Calculations on the solute In on the (110) surface of W (space group Im-3m) (unreconstructed, with the step along [1-11], on the vicinal (5 4 -1) surface with terraces 11.6 Å wide, one In per 8.2 Å of step, with In attached to the step as an adatom) with GGA-PBEsol (remark: converged only to about 0.04 eV) yield a WF shift vs. the pristine surface of -0.03 eV.